First-principles data

With PET-OMat-S (machine-learned potential), we obtain for Ti2Sr2Sb2OF2 (I4/mmm) (under biaxial strain of +2.25% in the (001) plane, other dimensions fixed) an energy relative to the unstrained cell of 11.66 meV/atom and a mean in-plane stress, positive in tension of 3.810 GPa. With Stillinger-Weber (force field), we obtain for ordered Cd0.5Zn0.5S (P-4m2) (under biaxial strain of +1.6% in the (110) plane, other dimensions fixed) an energy relative to the unstrained cell of 5.254 meV/atom and a mean in-plane stress, positive in tension of 2.280 GPa. Calculations on ilmenite-type ZnGeO3 (R-3) (under +1.5% shear between [1-100] and [0001]) with r²SCAN yield an energy relative to the unstrained cell of 0.217 meV/atom and a shear stress of 0.443 GPa. With GGA-PBEsol, we obtain for WBa2O5 (Pnma) (ε_biax = +1.5% in the (001) plane) an energy relative to the unstrained cell of 2.768 meV/atom and a mean in-plane stress, positive in tension of 2.099 GPa. Calculations on Ir (under +3% shear between [110] and [001]) with MEAM (force field) yield an energy relative to the unstrained cell of 10.72 meV/atom and a shear stress of 8.091 GPa. With PET-OMat-S (machine-learned potential), we obtain for full-Heusler GaCo2Fe (ε_biax = -0.8% in the (001) plane) an energy relative to the unstrained cell of 0.949 meV/atom and a mean in-plane stress, positive in tension of -1.607 GPa. With PBEsol+D3, we obtain for ordered SrAuP0.5As0.5 (P-6m2) (under uniaxial strain of +1.2% in the [11-20] direction) an energy relative to the unstrained cell of 1.325 meV/atom and a uniaxial stress, positive in tension of 1.529 GPa. With GGA-PBEsol, we obtain for CdPb6S7 (I4/mmm) (under biaxial strain of +1% in the (001) plane, other dimensions fixed) an energy relative to the unstrained cell of 2.135 meV/atom and a mean in-plane stress, positive in tension of 1.442 GPa.